Calculations on decomposition of surface-bound cyclo[CH(SiCl₃)CHCHCHCH] to surface cyclopentadienyl and surface SiCl₃ on TaSi₂(101̄2) terminated by Si with harmonic transition-state theory on rev-vdW-DF2 (remark: this method missed its lab check on barriers) yield a base-10 logarithm of the forward reaction rate constant in s⁻¹ at 200 °C of -3.1, a base-10 logarithm of the forward reaction rate constant in s⁻¹ at 300 °C of -0.2, a base-10 logarithm of the forward reaction rate constant in s⁻¹ at 400 °C of 1.9, a log10 of the reverse rate constant in s⁻¹ at 300 °C, per site at unit coverages of -3.9 and a log10 of the reaction probability per incident gas molecule at 300 °C of -8.5. Calculations on Ru(101̄1): SiHSiH* → 2 SiH* with harmonic transition-state theory on optB88-vdW//rev-vdW-DF2 (remark: the same calculation in rev-vdW-DF2 missed its lab check on barriers; an adsorbate has partly split) yield a base-10 logarithm of the forward reaction rate constant in s⁻¹ at 200 °C of 5.5, a base-10 logarithm of the forward reaction rate constant in s⁻¹ at 300 °C of 6.8 and a base-10 logarithm of the forward reaction rate constant in s⁻¹ at 400 °C of 7.7. With harmonic transition-state theory on optB88-vdW//rev-vdW-DF2, we obtain for the elementary step *MoO₂F₂ + *AlH₃ → *AlH₃F + *MoO₂F on the Mo(110) surface (remark: the same calculation in rev-vdW-DF2 missed its lab check on barriers; a much lower path may exist; DFT didn't follow the whole path; a reactant or product has no intact minimum) a log10 of the forward rate coefficient in s⁻¹ per surface site at 200 °C, for unit coverages of the reactants of -0.6, a log10 of the forward rate coefficient in s⁻¹ per surface site at 300 °C, for unit coverages of the reactants of 1.6 and a log10 of the forward rate coefficient in s⁻¹ per surface site at 400 °C, for unit coverages of the reactants of 3.2. With harmonic transition-state theory on optB88-vdW//rev-vdW-DF2, we obtain for the elementary step star-C4(ads) → CCC(ads) + C(ads) on the Al termination of Al₃Ta(110) (star-C4: three bare carbon atoms around a fourth) (remark: the same calculation in rev-vdW-DF2 missed its lab check on barriers) a base-10 logarithm of the forward reaction rate constant in s⁻¹ at 200 °C of 2.3, a base-10 logarithm of the forward reaction rate constant in s⁻¹ at 300 °C of 4.2, a base-10 logarithm of the forward reaction rate constant in s⁻¹ at 400 °C of 5.6 and a log10 of the reverse rate constant in s⁻¹ at 300 °C, per site at unit coverages of -0.6. With harmonic transition-state theory on optB88-vdW//rev-vdW-DF2, we obtain for the dissociation step *CCHCC → *CHC + *C2 on the (110) facet of W (remark: the same calculation in rev-vdW-DF2 missed its lab check on barriers) a base-10 logarithm of the forward reaction rate constant in s⁻¹ at 200 °C of 9.8, a base-10 logarithm of the forward reaction rate constant in s⁻¹ at 300 °C of 10.4, a base-10 logarithm of the forward reaction rate constant in s⁻¹ at 400 °C of 10.7 and a log10 of the reverse rate constant in s⁻¹ at 300 °C, per site at unit coverages of -0.9. Calculations on the dissociation of adsorbed SiI₃CH₃ into adsorbed CH₃ and SiI₃ on the Si-terminated C54 TiSi₂(111) surface with harmonic transition-state theory on RPBE//rev-vdW-DF2 (remark: only an estimate, as no saddle converged; the reactant is unbound in this method, so this means little) yield a base-10 logarithm of the forward reaction rate constant in s⁻¹ at 200 °C of -0.7, a base-10 logarithm of the forward reaction rate constant in s⁻¹ at 300 °C of 1.9 and a base-10 logarithm of the forward reaction rate constant in s⁻¹ at 400 °C of 3.6. Calculations on the reaction Rh(CH3NC(CH3)NCH2)(CO)2* → Rh(CO)2* + CH3NC(CH3)NCH2* on Rh(111) with harmonic transition-state theory on RPBE//rev-vdW-DF2 (remark: a bond is so stretched that an adsorbate may be little more than its pieces; a ligand is bound by another atom than usual) yield a base-10 logarithm of the forward reaction rate constant in s⁻¹ at 200 °C of 13.0, a base-10 logarithm of the forward reaction rate constant in s⁻¹ at 300 °C of 13.1 and a base-10 logarithm of the forward reaction rate constant in s⁻¹ at 400 °C of 13.1. With harmonic transition-state theory on rev-vdW-DF2, we obtain for the dissociation step MoO(OH)Cl₂(a) → MoOCl₂(a) + OH(a) on the Si-terminated (101̄1) slab of hexagonal MoSi₂ (remark: this method missed its lab check on barriers) a base-10 logarithm of the forward reaction rate constant in s⁻¹ at 200 °C of 9.1, a base-10 logarithm of the forward reaction rate constant in s⁻¹ at 300 °C of 9.8, a base-10 logarithm of the forward reaction rate constant in s⁻¹ at 400 °C of 10.3 and a log10 of the reverse rate constant in s⁻¹ at 300 °C, per site at unit coverages of 2.4.